DFT results

cubic Co2RhSn (F-43m), compare: mixture by DFT-LDA -> calculated band gap in LDA 0.00 eV